Formula & Symmetry & Case & Theory & Remark & Result \\
\hline
C1 N1 Ti2 & I4$_{1}$/amd & Na hopping between interstitial positions, ordered alloy & DFT (r2SCAN) & not checked against measurements & migration energy for three-dimensional diffusion 0.72 eV; solution energy at the highest saddle point, relative to bulk Na 10.44 eV \\
a free-standing (001) film of 6 cation layers cut from antipolar orthorhombic (Pbca) ZrO2 & - & indexed on a 10.1 × 5.3 × 5.1 Å cell, with 2 × (O replaced by NH) on each face per 53 Å² cell & r2SCAN+rVV10 & not checked against measurements & mean cation–O bond length for 4-coordinate O at the surface 2.23 angstrom; mean Bader charge of 4-coordinate oxygen at the surface -1.36 e \\
amorphous indium-gallium oxide (1:2 In:Ga) & - & O atom (bonded to 3 Ga; 2.92 Å from the defect) at interstitial H (charge +1; as a hydroxyl; nearest metals Ga at 2.6 Å, Ga at 2.6 Å, Ga at 2.7 Å, Ga at 3.1 Å and In at 3.3 Å) & HSE06 on r2SCAN geometries & such values missed their lab check; a learned potential made the glass; includes a lasting rearrangement of the glass & ¹⁷O QCC (C_Q) 5.49 MHz \\
uncovered amorphous HfO$_{2}$ surface & - & ligand transfer O* + BF3 → O-BF2* + F*, which hands F to a top Hf atom (originally bonded to 5 O), surface unit cell of 1.19 nm² & r2SCAN+rVV10 & one patch of a glass that a learned potential made & length of the newly formed F-Hf bond in the product 1.91 angstrom; length of the newly formed B-O bond in the product 1.35 angstrom \\
cubic yttria & Ia$\bar{3}$ & Ge$_\text{Y}$-Si$_\text{Y}$ complex, minimum-energy configuration at every charge state & hybrid DFT (HSE06) & not checked against measurements & relaxation volume (charge state +2, electron reservoir at the VBM) -22.4 Å³; V$_{rel}$ (q = +2, E$_{F}$ = CBM) -13.1 Å³; (dE_f/dε_∥)_min over orientations, (001) biaxial strain, tension positive, q = +2, E$_{F}$ = E$_{VBM}$ 100 meV/%; upper bound over defect orientations of the formation energy change per unit tensile biaxial strain in the (001) plane, charge +2, Fermi level at VBM 300 meV/%; minimum ∂E$_{form}$/∂ε over orientations, uniaxial tension along [110] with lateral relaxation, charge state +2, Fermi level at E$_{v}$ -16 meV/%; formation energy change per unit tensile strain under [110] uniaxial stress, highest value over orientations, q = +2, E$_{F}$ at the valence band maximum 137 meV/% \\
elementary step Si$_{2}$H$_{6}$_ad → 2 SiH$_{3}$_ad on Mo(110) with a F precoverage of 7.1 × 10¹⁴ atoms/cm² & - & 1.12 nm² surface supercell & r2SCAN+rVV10//rev-vdW-DF2 & the same calculation in rev-vdW-DF2 missed its lab check on clean surfaces' barriers; the layer rearranges into a higher form than its reference, and a lower one may exist; no saddle, and the path may rise further & highest energy on the proposed pathway, relative to the vapor-phase reactant -3.98 eV \\
strontium-doped Hf$_{0.5}$Zr$_{0.5}$O$_{2}$ in the polar Pca2_1 phase, Sr on 3.12% of cation sites with compensating V_O on 1.56% of O sites & - & ε = +3% (biaxial), (111) film, Zr$_{16}$Hf$_{15}$SrO$_{63}$ SQS supercell, uniform P reversal, spacer and polar layers trading places & r2SCAN+rVV10 & - & transition-state volume per cation 36.20 Å³; calculated E$_{gap}$ (at the transition state) 4.19 eV \\
polar orthorhombic (Pca21) ZrO2 with Be on 3.12% of the cation sites and compensating vacancies on 1.56% of the O sites & - & (111) film at -2% biaxial strain, one quasi-random Zr31BeO63 cell, uniform polarization reversal through the tetragonal structure & r2SCAN+rVV10 & not checked against measurements & energy barrier to polarisation reversal, ΔE$_{b}$ 23.0 meV per formula unit; end-point energy difference of the switching path (final minus initial) at fixed dopant arrangement -2.7 meV per formula unit; P$_{s}$ along c (ΔP/2) 53.1 μC/cm²; out-of-plane component of the spontaneous polarization (P$_{s}$) 31.8 μC/cm² \\
MgZn7Se8 & F-43m & Ir on Zn's site, an ordered alloy, on the 4b site with 4 Se neighbours at a mean 2.47 Å & hybrid DFT (HSE06) & - & d$_{min}$(Ir–Se), q = +2 2.38 angstrom; displacement of Ir from the lattice site in charge state +2 0.05 angstrom; d$_{min}$(Ir–Se), q = +1 2.40 angstrom; displacement of Ir from the lattice site in charge state +1 0.05 angstrom; d$_{min}$(Ir–Se), q = 0 2.49 angstrom; displacement of Ir from the lattice site in charge state 0 0.01 angstrom \\
TiN(111)/o-Hf$_{0.5}$Zr$_{0.5}$O$_{2}$/TiN(111) capacitor with 5.6 excess O atoms/nm² & - & O atom (bonded to 1 Ti at 1.92 Å and 2 Zr at 2.00 to 2.06 Å; 2.5 Å from the defect's centre; 1.9 Å into the orthorhombic Hf0.5Zr0.5O2 from the electrode's outer plane that the polarization points away from) at interstitial N (1.4 Å outside the electrode's outer plane that the polarization points away from) in a stack & PBEsol ΔSCF on r2SCAN geometries & atoms' shifts narrowly missed their lab check; one small model of the interface; the oxide has a head-to-head domain wall; includes a wider rearrangement of the stack; atoms move off their sites; the shift's zero is unsure by a few tenths of an eV & O 1s BE shift with respect to the mean pristine orthorhombic Hf$_{0.5}$Zr$_{0.5}$O$_{2}$ line between 3 and 5.5 Å from the metal -1.59 eV; initial-state part of the O 1s shift (relative to the mean line 3 to 5.5 Å from the metal in the orthorhombic Hf0.5Zr0.5O2 without the defect) -1.25 eV; final-state (screening) part of the O 1s shift (relative to the mean line 3 to 5.5 Å from the metal in the orthorhombic Hf0.5Zr0.5O2 without the defect) -0.34 eV \\
Ta2N & P-3m1 & free-standing 3.92 nm thick (0001) film, 24 atomic layers, both faces Ta-terminated and cut 1.26 Å above the next N layer, 300 K, current along [1-100] & PBEsol on rescaled r2SCAN geometries & not checked against measurements & conductance per unit width in the ballistic limit (Fermi energy shifted by -0.2 eV) 30.9 G₀/nm; conductance per unit width in the ballistic limit (Fermi energy shifted by -0.1 eV) 26.7 G₀/nm; conductance per unit width in the ballistic limit (Fermi energy shifted by +0.1 eV) 28.9 G₀/nm; conductance per unit width in the ballistic limit (Fermi energy shifted by +0.2 eV) 29.7 G₀/nm \\
α-quartz silica & P3$_{2}$21 & As$_\text{Si}$-Sn$_\text{Si}$ complex, minimum-energy configuration at every charge state & hybrid DFT (HSE06) & not checked against measurements & ΔE^f (q = +1, E$_{F}$ = E$_{v}$, hydrostatic, ΔV/V$_{0}$ = -1.5%) 17 meV; ΔE^f (q = +1, E$_{F}$ = E$_{v}$, hydrostatic, ΔV/V$_{0}$ = +1.5%) -8 meV; strain-induced shift in formation energy under -2% in-plane biaxial strain on (001), q = +1, E$_{F}$ = E$_{VBM}$ 31 meV; strain-induced shift in formation energy under +2% in-plane biaxial strain on (001), q = +1, E$_{F}$ = E$_{VBM}$ 5 meV; E$_{form}$(ε = -1%) − E$_{form}$(ε = 0), uniaxial σ ∥ [100], q = +1, E$_{F}$ = E$_{V}$, lowest-energy orientation -36 meV; E$_{form}$(ε = +1%) − E$_{form}$(ε = 0), uniaxial σ ∥ [100], q = +1, E$_{F}$ = E$_{V}$, lowest-energy orientation -21 meV \\
interstitial oxygen in amorphous indium gallium zinc oxide (In:Ga:Zn = 3:2:1) & - & at a site where it sits at charge 0 as a peroxide ion, one O bonded to In at 2.28, 2.43 and 2.49 Å, the other O to In at 2.14, 2.20 and 2.43 Å & DFT (r2SCAN) & a learned potential made the glass; not checked against measurements, and a related check on crystals missed; the RPA puts such levels lower in energy; one site in one model & (0/2-) defect level below the bottom of the conduction band 1.05 eV \\
amorphous 1:2:1 indium-gallium-zinc oxide & - & 18 Zn atoms, pristine, quenched model 6 & r2SCAN with semicore states & such values missed their lab check; a learned potential made the glass & mean absolute ⁶⁷Zn quadrupolar coupling constant C_Q over all sites 22.5 MHz; magnitude of the ⁶⁷Zn quadrupole coupling constant C_Q averaged over the 13 atoms with 4 O nearest neighbors 24.9 MHz; magnitude of the ⁶⁷Zn quadrupole coupling constant C_Q averaged over the 5 atoms with 5 O nearest neighbors 16.2 MHz \\
amorphous 1:1:2 indium-gallium-zinc oxide & - & In atom (bonded to 5 O at 2.02 to 2.61 Å), pristine, quenched model 8 & LAK on r2SCAN geometries & such values missed their lab check, which had only other elements; a learned potential made the glass & ¹¹⁵In quadrupolar coupling constant C_Q -306 MHz \\
surface dissociation AlH$_{2}$(N(CH$_{3}$)$_{3}$)* → AlH$_{2}$* + N(CH$_{3}$)$_{3}$* on RuAl(110) with Al/Ru termination & - & - & rev-vdW-DF2 & this method missed its lab check & barrier height from the adsorbed reactant to the transition state 1.64 eV \\
polar orthorhombic (Pca21) HfO2 with In on 6.25% of the cation sites and compensating vacancies on 1.56% of the O sites & - & clamped to the polar phase's (111) plane at 0% biaxial strain, in its own lowest orientation, one quasi-random Hf30In2O63 cell & DFT (LDA) & not checked against measurements & smallest of the three pseudocubic lattice parameters 4.987 angstrom; middle pseudocubic lattice parameter 5.013 angstrom; length of the longest pseudocubic cell edge 5.191 angstrom \\
interstitial O near the interface of amorphous HfO2 on amorphous InGa3Zn2O8 & - & 0.3 Å into the amorphous InGa3Zn2O8 from interface 1, bonded to 1 O + 2 Zn at charge +1, bonded to 2 Hf + 2 Zn at charge -2 & hybrid DFT (HSE06) & one site in one model; includes a wider rearrangement of the stack; not converged with the cell's size; this method missed its lab check & spacing of the (q/q−1) and (q+1/q) charge transition levels, U_eff = ε(q/q−1) − ε(q+1/q), at q = 0 0.57 eV \\
interstitial O near SiO$_{2}$ on the (0001) and (000-1) faces of 4H-SiC & - & 0.4 Å into the amorphous SiO2 from interface 2, the C face, (000-1), of 4H-SiC against SiO2, bonded to 1 C + 1 Si at charge +1, bonded to 3 Si at charge -2 & hybrid DFT (HSE06) & one site in one model & total spin magnetization in charge state -1 1 Bohr magnetons; O–Si bond length, the shortest bond of the O atom, in charge state -1 1.611 angstrom; IAO atomic charge of O for the defect in charge state -1 -0.92 e; max. Hirshfeld spin per atom (C, q = -1) 0.57 Bohr magnetons \\
AlSb & F-43m & cleavage on the (100) plane, cut between atomic planes 1.54 Å apart, with Al outermost on one side and Sb on the other & r2SCAN+rVV10 on r2SCAN geometries & not checked against measurements; the clean faces are a reconstruction, which may need heat to form; may depend on the slab's thickness & ideal work of separation to form two surfaces relaxed with (1×1) periodicity 3.02 J m-2 \\
amorphous Hf2Si2O5N2 & - & reaction Hf-N + H2 → Hf-H + H-N of one molecule with one Hf-N bond, at one 2.22 Å bond picked as typical, with the attacked Hf bonded to 3 O and 4 N, and the leaving N to 4 Hf at angles of 94°, 112° and 113° to the bond & transition-state theory on r2SCAN+rVV10 & not checked against measurements; a learned potential made the glass; other bonds change too; the search is unsure in glasses with a metal; the attacked bond doesn't fully break; no tunnelling or back reaction & common logarithm of the rate constant in s⁻¹ at T = 400 °C, given a molecule neighboring the bond -3.7; common logarithm of the rate constant in s⁻¹ at T = 900 °C, given a molecule neighboring the bond 2.6 \\
Ga$_{2}$O$_{3}$ (amorphous) & - & Ga atom (bonded to 5 O at 1.85 to 2.10 Å) (the higher in coupling of 2 such), pristine, quenched model 7 & r2SCAN with semicore states & such values missed their lab check; a learned potential made the glass & ⁷¹Ga quadrupole coupling constant (C_Q) -6.3 MHz \\
zinc-blende SiGe & F-43m & Cd on Si's site, an ordered alloy, charge -1, spin 1/2, about Cs symmetry, nucleus: Ge with 4 Si at 2.40 to 2.41 Å, 3.79 Å from the atom with the most spin, mean of 2 alike & r2SCAN on HSE06 geometries & sensitive to the k-mesh & Voronoi atomic spin population ρ 0.032 electrons \\
bare Ir(111) & - & band of the C-C stretch of CH bonded to two C and Co (the lower in wavenumber of 2 such; one mode per cell) at the reacting site after the step CoCp(CO)2 → Co(C5H5)(CO)* + CO*, 1.0 nm² cell & DFT-PBEsol & such values missed their lab check in r2SCAN+rVV10; the product may have lower forms & harmonic vibrational wavenumber ν̃ 1124 cm^-1 \\